First-principles data

crystal & case & functional & remark & quadrupole coupling C_Q of ⁶⁷Zn [MHz] \\
\hline
reduced-density amorphous InGaZnO$_{4}$ (ρ = 5.24 g cm⁻³) & Zn atom (bonded to 4 O; 3.66 Å from the defect) at an O vacancy holding one H (charge +1; as H on metal; the missing O was bonded to 1 In, 1 Ga and 1 Zn; nearest metals Zn at 1.9 Å, In at 2.2 Å, Zn at 2.7 Å, Ga at 2.9 Å and In at 3.2 Å) & LAK on r2SCAN geometries & such values missed their lab check; a learned potential made the glass & -26.4 \\